{"compound": "KBiRu2O6", "space_group": "Imm2", "system": "-3% uniaxial strain along [001]", "method": "GGA-PBEsol", "magnetization M [μ_B/atom]": 0.3}